We ran revPBE0 on β-SrBr2 [Fm-3m] and found that its calculated band gap Eg is 6.11 eV.

We ran GGA-PBEsol on Cd1 Hg6 Se7 [R3m] and found that its heat of formation is -0.26 eV per atom.

We ran GGA-PBEsol on ordered NaHf0.5Zr1.5N3 [Cm] and found that its incompressibility is 139 GPa.

When Ge2As2S2Te3 [R3m] is calculated with rVV10 (remark: without LO-TO splitting), the top zone-centre optical mode is 241 cm-1.

We ran PET-OMAD-S (machine-learned potential) on La1 Sb1 Sc1 [I4/mmm] and found that its average volume per atom is 27.8 Å3/atom.

When Ga1 Mo1 Nb1 Sc1 [P4mm] is calculated with LDA, the density of states within about 0.2 eV of the Fermi energy is 0.687 states/eV per atom and the average electron speed at the Fermi level is 3.092 10⁵ m/s.

When Ba3 La4 O9 [R32] is calculated with SevenNet-l3i5 (machine-learned potential), the heat of formation is -3.07 eV per atom.

We ran WC on HfNb2Ru3N6 [P312] and found that its density of states within about 0.4 eV of the Fermi energy is 0.499 states/eV per atom.

We ran HSE06 on Cu1 Ga1 Pt2 [P4/mmm] (cell parameters taken from Pt2CuAl) and found that its density of states within about 0.2 eV of the Fermi energy is 0.169 states/eV per atom and its average electron speed at the Fermi level is 7.714 10⁵ m/s.

We ran LDA on Mg2CdZn2O5 [R3m] and found that its average electron effective mass is 0.20 m0.

We ran HISS on ordered YAl0.75Ga0.25O3 [P-1] and found that its average volume per atom is 10.2 Å3/atom.

When Ba2 Er2 O5 [C2/m] is calculated with GGA-PBEsol, the unit-cell edge length a is 12.18 angstrom, the b lattice parameter is 4.239 angstrom, the lattice parameter c is 6.987 angstrom, the ρ_calc is 7.607 g/cm³, the nearest-neighbor distance averaged over all atoms is 2.321 angstrom and the conventional unit cell angle β is 123.5 °.

We ran BLYP on Au1 Mg2 Zn3 [R-3m] and found that its average volume per atom is 17.6 Å3/atom.

When Hg5 Se5 Sn1 Te1 [P3m1] is calculated with PET-OMat-S (machine-learned potential), the average volume per atom is 25.8 Å3/atom.

We ran PET-OMat-S (machine-learned potential) on Ni1 Sb1 Zr1 [P63mc] (remark: without LO-TO splitting) and found that its top zone-centre optical mode is 206 cm-1.

We ran LDA on Ag1 Li1 Si2 Sr1 [I-4m2] and found that its average volume per atom is 18.8 Å3/atom.

We ran r²SCAN on Al3 Mg1 [Pm-3m] (cell parameters taken from MgGa3) and found that its calculated band gap Eg is 0.00 eV.

When Br3 Cs2 Hg1 I1 [Immm] is calculated with LDA (remark: without LO-TO splitting), the top zone-centre optical mode is 150 cm-1.

When CaC2-type BaO2 is calculated with SCAN0, the calculated band gap Eg is 4.82 eV.

When CaCd3O4 [Pm-3m] is calculated with MACE-MPA-0 (machine-learned potential), the mixing enthalpy with respect to Fm-3m CaO and Fm-3m CdO is -10.9 meV/atom.

We ran LDA on Fe1 Ni3 [I4/mmm] (remark: doubtful: it includes the strain energy of another functional's geometry) and found that its heat of formation is -0.02 eV per atom.

We ran PET-MAD-S 1.6+D3(BJ) (machine-learned potential) on Ga1 S1 [C2/m] and found that its lowest optical phonon frequency at Γ (imaginary shown as negative) is 69.07 cm-1.

We ran r²SCAN on In1 Sb1 [I41/amd] (remark: doubtful) and found that its average electron speed at the Fermi level is 11.13 10⁵ m/s.

We ran HSE06 on In6 Sc1 Zr1 [P4/mmm] and found that its calculated band gap Eg is 0.00 eV.

When ordered In0.5Ga0.25Al0.25As0.75P0.25 [Cm] is calculated with vdW-DF, the heat of formation is -0.37 eV per atom.

When SnC2N2Se2 [P-1] is calculated with rVV10, the Hill-averaged shear modulus GH is 7.66 GPa, the modulus of elasticity (Hill average) is 20.07 GPa and the Poisson's ratio (Voigt–Reuss–Hill average) is 0.310.

We ran SCAN on Al3 Hf2 Mn1 Ti1 [P6mm] (remark: doubtful: it includes the strain energy of another functional's geometry) and found that its heat of formation is -0.35 eV per atom.

We ran SevenNet-l3i5 (machine-learned potential) on Br6 Sc1 Sn1 Tl1 [P312] (uniaxial strain ε = -0.75% along [1-100]) and found that its average volume per atom is 38.8 Å3/atom.

When Mg1 O4 Sc2 [R3m] is calculated with PET-OMat-S (machine-learned potential) (remark: without LO-TO splitting), the top zone-centre optical mode is 652 cm-1.

When Ca1 La1 Si2 [Amm2] is calculated with HSE06, the transverse sound velocity vt of the polycrystalline aggregate is 3.394 km/s and the elastic Debye temperature θD is 384.4 K.

We ran r²SCAN on Co2 Pb2 Sr1 [I4/mmm] and found that its density of states within about 0.2 eV of the Fermi energy is 0.537 states/eV per atom.

When RhAuCu4 [F-43m] is calculated with r²SCAN, the heat of formation is 0.05 eV per atom.